r²SCAN run on Hg₈Se₇S(210) slab [F4̄3m, No. 216] finished: surface energy γ = 0.3 J m-2
r2SCAN+rVV10 run on AgZnInTe₃(301) slab [C222₁, No. 20] finished: surface energy γ = 0.4 J m-2
r2SCAN+rVV10 run on Cu₂GeSeS₂(010) slab [Cc, No. 9] finished: surface energy γ = 0.6 J m-2
r²SCAN run on Mg₄PdGa(111) slab [F4̄3m, No. 216], same facet, different termination finished: surface energy γ = 0.9 J m-2
PBEsol run on La3Te4 [I-43d], (332) surface finished: surface energy γ = 0.6 J m-2
r²SCAN run on LiAlCl₄(101) slab [P4̄2c, No. 112] finished: surface energy γ = 0.1 J m-2
r2SCAN+D4 run on Sb₈Te₉(101̄1) slab [R3̄m, No. 166] (remark: perhaps lowered by a distortion) finished: surface energy γ = 0.4 J m-2
r²SCAN run on Zr₃SiC(130) slab [Cmcm, No. 63] finished: surface energy γ = 1.8 J m-2
r2SCAN+rVV10 run on 1T-MoS₂(0001) slab [P3̄m1, No. 164] finished: surface energy γ = 0.2 J m-2
r²SCAN run on Sr₂InGe₃(011̄2) slab [P3m1, No. 156] (remark: perhaps lowered by a distortion) finished: surface energy γ = 0.5 J m-2
r²SCAN run on ZrTa₂Al₄(103) slab [I4/mmm, No. 139] finished: surface energy γ = 2.3 J m-2
r²SCAN run on sulvanite Cu3NbS4 [P-43m], (100) surface (remark: may be polar) finished: surface energy γ = 0.7 J m-2
r²SCAN run on MnCuAl₂(114) slab [I4/mmm, No. 139] finished: surface energy γ = 1.4 J m-2
r²SCAN run on Mn₄Ni₁₅Ga(100) slab [P4/mmm, No. 123] finished: surface energy γ = 2.4 J m-2
r²SCAN run on Ta3AlC [Cmcm], (023) surface finished: surface energy γ = 2.9 J m-2
r²SCAN run on OsSe₂(101) slab [Pnnm, No. 58] finished: surface energy γ = 1.1 J m-2